DFT-r2SCAN run on Zn2(SO3)(SO4) [P-1], at 300 K finished: cubic forces at classical thermal displacements percent of harmonic = 13, four phonon percent of heat carrying phonons scattering = 23, tunnelling percent of conductivity = 24